Simulation summary

Crystal, Space group, Functional, Formation energy [eV per atom]
Nb2Ni8InBi2, #139, r²SCAN, -0.13